First-principles data

Formula & Symmetry & System & Method & Remark & Result & measured \\
\hline
MgTe & F-43m & -1.5% uniaxial deformation along [111] & r²SCAN & - & lattice parameter a 6.447 Å; ρ 3.767 g/cm3; mean distance to the closest neighbouring atom 2.783 Å; minimum first-shell coordination distance d_min of Te 2.783 Å; longest Te–X distance (X = first-shell neighbor) 2.795 Å; strain averaged over the two transverse directions 0.425 % & unstrained MgTe (wurtzite, P63mc): density = 3.85 g/cm³; unstrained MgTe (zincblende, F-43m): a = 6.42 Å \\
C12H8N2O4 & P-1 & 4 GPa & HSE06+D3 & - & theoretical bandgap energy 3.3 eV & - \\
SnPbSSe & P2/m & - & r²SCAN & - & formation energy per atom -0.5 eV/atom & - \\
CuCl2 & P21/c & - & rVV10 & doubtful: the gap is so narrow that the bands may be crossed or inverted & theoretical bandgap energy 0.1 eV & - \\
KSbCl4 & C2/m & - & rev-vdW-DF2 & - & hole eff. mass (directional harmonic avg.) 1.421 mₑ; Hill shear modulus 8.40 GPa; Hill Young's modulus EH 21.44 GPa; VRH Poisson's ratio 0.277 & - \\
BiVCl6 & R-3 & +2% uniaxial deformation along [0001] & PBEsol & - & atomic volume 24 A^3/atom & - \\
C6H9AlF3NO & P21/c & - & rVV10 & doubtful: two programs disagree under rVV10 & hole eff. mass (directional harmonic avg.) 4.365 mₑ & - \\
Ge2S3H2 & R-3 & -0.75% (0001) biaxial strain & HSE06+D3 & - & theoretical minimum direct band gap 3.797 eV; strain-induced change in total energy 0.102 meV/atom; mean in-plane normal stress in the tension-positive convention -0.104 GPa & - \\
Nb2Co3 & I4/mmm & in the unit cell of Nb2Ru3 & PBEsol & - & theoretical bandgap energy 0.0 eV & - \\
Hf3TiS8 & R-3m & - & LDA & - & atomic volume 21 A^3/atom & - \\
SrFe2Ga5 & Immm & - & PBEsol & - & formation energy per atom -0.2 eV/atom & - \\
PbZrO3 & Amm2 & +1.5% uniaxial deformation along [001] & DD-r²SCANH & - & theoretical minimum direct band gap 4.619 eV & - \\
Hf2PtS4Se2 & Cm & - & vdW-DF-C09 & - & theoretical minimum direct band gap 1.049 eV & - \\
MgCd3S3Te & P3m1 & - & PET-OMat-S (machine-learned potential) & - & B0 47 GPa & - \\
Cu3SbTe4 & I-42m & - & PET-OMat-S (machine-learned potential) & - & Hill shear modulus 13.58 GPa; Hill Young's modulus EH 37.36 GPa; elastic stiffness c11 64.53 GPa; elastic stiffness c12 43.18 GPa; elastic stiffness c13 43.53 GPa; elastic stiffness c33 61.04 GPa & - \\
Pt2Ni3TiAl6 & Amm2 & +0.75% uniaxial deformation along [100] & SevenNet-0 (machine-learned potential) & doubtful: it relaxed to a cell whose proportions differ from the given one's by over 8% & strain-induced change in total energy 0.192 meV/atom; uniaxial stress (+ tensile, − compressive) 0.580 GPa & - \\